Calculated properties

Ir3Ti2Zn (P4/mmm)
functional: r²SCAN
wavelength (dip in reflectance): 580 nm
reflectance (dip in reflectance): 50 %

CaMg2NpO6 (R3)
functional: r2SCAN+U
field gradient Vzz (Ca): 1.94 ×10²¹ V/m²
field gradient's asymmetry (Ca): 0.00
quadrupole coupling size (Ca): 1.91 MHz
highest NQR line (Ca): 0.410 MHz